Calculated properties

When CaIr2O6 (P-31m) is calculated with LDA, the electronic DOS in a window of about ±0.2 eV centered on the Fermi energy is 0.875 states/eV per atom, the near-E_F spin polarization is 51.16 % and the largest atomic spin magnetic moment is 0.529 μB.

We ran r²SCAN on a (001)-oriented surface of intermetallic LaIn3Bi2 (C2/c) (13.8-Å-thick slab) (remark: doubtful) and found that its electronic DOS in a window of about ±0.2 eV centered on the Fermi energy is 0.379 states/eV per atom.

We ran HSE06 on a (100) thin film of intermetallic Ca2MgPt2 (roughly 9 Å in thickness, outermost Ca sites occupied by Cd) (remark: doubtful) and found that its electronic DOS in a window of about ±0.2 eV centered on the Fermi energy is 0.290 states/eV per atom.

We ran LDA on the (100) surface of TiVW (P4/nmm) (9.3 Å film) and found that its electronic DOS in a window of about ±0.2 eV centered on the Fermi energy is 1.168 states/eV per atom.

We ran HSE06 on a (11-20)-oriented surface of intermetallic CaScCu2Ga2 (P-3m1) (8.6-Å-thick slab) and found that its electronic DOS in a window of about ±0.2 eV centered on the Fermi energy is 0.458 states/eV per atom.

When a (11-20)-oriented surface of intermetallic Mg4RhPd2Au (R-3m) (6.7-Å-thick slab) is calculated with r²SCAN (remark: doubtful), the electronic DOS in a window of about ±0.2 eV centered on the Fermi energy is 0.415 states/eV per atom.

We ran r²SCAN on a (110)-oriented surface of intermetallic Y5AuCu4 (P4/mmm) (9.8-Å-thick slab) and found that its electronic DOS in a window of about ±0.2 eV centered on the Fermi energy is 0.827 states/eV per atom.

We ran HSE06 on a (10-10) thin film of intermetallic Fe3Ga (roughly 13 Å in thickness, outermost Fe sites occupied by Co) and found that its electronic DOS in a window of about ±0.2 eV centered on the Fermi energy is 0.351 states/eV per atom, its near-E_F spin polarization is -29.52 % and its largest atomic spin magnetic moment is 2.977 μB.

We ran r2SCAN+rVV10 on a (110)-oriented surface of intermetallic La2Ni2Au (Cmmm) (11.3-Å-thick slab) and found that its electronic DOS in a window of about ±0.2 eV centered on the Fermi energy is 0.802 states/eV per atom.

We ran r²SCAN on the (001) surface of Mg4In4Sn (I4/mmm) (8.8 Å film) and found that its electronic DOS in a window of about ±0.2 eV centered on the Fermi energy is 0.423 states/eV per atom.

We ran LDA on Sc2Ti2Ge2N (I4/mmm) and found that its electronic DOS in a window of about ±0.2 eV centered on the Fermi energy is 0.784 states/eV per atom.

We ran v2-sregTM on a (001)-oriented surface of calcium silver phosphide (CaAg4P2) (P42/mnm) (6.1-Å-thick slab) and found that its electronic DOS in a window of about ±0.2 eV centered on the Fermi energy is 0.189 states/eV per atom.

We ran PBEsol on a (100)-oriented surface of lanthanum platinum gold silicide (LaPtAuSi2) (P4/nmm) (8.6-Å-thick slab) and found that its electronic DOS in a window of about ±0.2 eV centered on the Fermi energy is 0.574 states/eV per atom.

When a (110)-oriented surface of intermetallic Mo2RhNi (Pmmm) (8.8-Å-thick slab) is calculated with r²SCAN, the electronic DOS in a window of about ±0.2 eV centered on the Fermi energy is 0.942 states/eV per atom.

When a (010)-oriented surface of intermetallic Pd4CuSn (C2/m) (8.6-Å-thick slab) is calculated with HSE06, the electronic DOS in a window of about ±0.2 eV centered on the Fermi energy is 0.295 states/eV per atom.

We ran v2-sregTM on intermetallic BaPd2Al (Pmmn) and found that its electronic DOS in a window of about ±0.2 eV centered on the Fermi energy is 0.382 states/eV per atom.